At the HISS level, a complex of one oxygen vacancy and 2 additional hydrogen atoms near the boundary between an amorphous Al2O3 film and bixbyite-phase In2O3(001) (0.0 Å from interface 1, on the bixbyite In2O3 side) (remark: one site in one model; a metastable level in HSE06; the passivant doesn't stay bonded at the defect; a nearby site is lower; a lower state of another sort isn't counted; its depth differs with its charge; the same calculation in HSE06 missed its lab check) shows a position of the +4/+3 defect level above the bixbyite In2O3 valence band maximum of 2.99 eV.